Computed values

PBE gives orthorhombic NbBiPb2O6 [Amm2, no. 38] (-2% [001] uniaxial strain) an energy relative to the unstrained cell of 0.631 meV/atom and a uniaxial stress, positive in tension of -0.348 GPa.